Q: What does HSE06 give for a random solid solution of HgZnTe (11.4% Hg) in F4̄3m?
A: The calculated band gap is 1.97 eV.

Task: estimate the DD-RSH-CAM result for F incorporated on the S sublattice in CdCu₂S₂Se₂Si in C2.
Answer: transition level above valence band (+1/-1) 2.18 eV and transition level below conduction band (+1/-1) 0.23 eV